Computed values

[PET-OMat-S (machine-learned potential)] InP, neutral missing P atom (V_P), P-rich limit, 32-atom supercell: formation enthalpy = 2.17 eV
[r2SCAN] rhombohedral Hf₂Ti₃CN₄ [R3̄m, #166], neutral missing N atom (V_N) (next to 6 Ti), cell size N_atoms = 40: density of electronic states g(E) within roughly 0.4 eV on either side of the Fermi level = 0.356 states/eV per atom
[GFN1-xTB (tight binding)] monoclinic Pt₃S₂Se₄ [C2/m, #12], neutral S self-interstitial (Sᵢ), cell size N_atoms = 27: density of electronic states g(E) within roughly 0.4 eV on either side of the Fermi level = 0.313 states/eV per atom
[rSCAN] α-Ga₂O₃ [R3̄c, #167], neutral missing Ga atom (V_Ga), cell size N_atoms = 40: total spin magnetic moment of the cell = 3 Bohr magnetons, largest local spin magnetic moment μ_spin = 0.470 Bohr magnetons
[PET-MAD-S 1.6 (machine-learned potential)] monoclinic TiWGa₆ [C2/m, #12]: minimum optical phonon frequency ω_min at the Γ point (imaginary modes negative) = 92.81 1/cm
[r2SCAN] hexagonal MoVS₂Te₂ [P6̄m2, #187], substitutional Al on the Mo site (Al_Mo), 1 out of 4: density of electronic states g(E) within roughly 0.4 eV on either side of the Fermi level = 0.416 states/eV per atom, degree of spin polarisation around E_F = -29.04 %, total spin magnetic moment of the cell = 4.887 Bohr magnetons, largest local spin magnetic moment μ_spin = 1.190 Bohr magnetons
[PBEsol] trigonal TiMoC [P3m1, #156]: ΔE_f = -0.51 eV atom⁻¹
[PW91] Rh2CoNi2Al5 [C2/m], (100) surface, 5.9 Å film: density of electronic states g(E) within roughly 0.2 eV on either side of the Fermi level = 0.304 states/eV per atom